Calculated properties

1. Li-doped ZnO in the planar-constrained layered hexagonal phase (4.17% cation substitution, compensating vacancies at 2.08% of O sites), relaxed lattice parameters and positions (zero stress), one Zn46Li2O47 SQS, no configurational averaging: r2SCAN+rVV10 mean net Bader charge of Zn 1.30 e, mean net Bader charge of Li 0.90 e, mean net Bader charge of O -1.32 e
2. unsupported 8-cation-layer (101) slab cleaved from ferroelectric o-HfO2 (Pca21), unpassivated film, in-plane lattice biaxially strained by -1.5%, c is the polar axis: r2SCAN+rVV10 (remark: not checked against measurements; it may have no barrier to the lower form; only metastable) CN_eff (cation layer 1 from the polarization's positive face) 4.7, CN_eff (cation layer 2 from the polarization's positive face) 6.7, CN_eff (cation layer 3 from the polarization's positive face) 6.6, CN_eff (cation layer 4 from the polarization's positive face) 6.7, CN_eff (cation layer 5 from the polarization's positive face) 6.6, CN_eff (cation layer 6 from the polarization's positive face) 6.4